First-principles data

Crystal  System  Method  Remark  Result
an O vacancy near the interface of amorphous La2O3 on amorphous HfO2  5.2 Å into the amorphous HfO2 from interface 2, at a site bonded to 3 Hf, Fermi level at the VBM of amorphous La2O3, against O2 molecules  r2SCAN  one site in one model; includes a wider rearrangement of the stack; not converged with the cell's size; a lower structure may be missing; not checked against measurements  formation energy (charge +2) 0.63 eV
Ti on Si's site near the interface of pseudomorphic Si0.75Ge0.25 on Si(001)  2.0 Å into the Si from interface 1, at a site bonded to 4 Si, Fermi level at the VBM of Si0.75Ge0.25, against hcp Ti and Si  HSE06  one site in one model; a hybrid's energy for a metal is a doubtful reference; not checked against measurements  formation energy (charge 0) 2.11 eV; formation energy (charge -1) 2.76 eV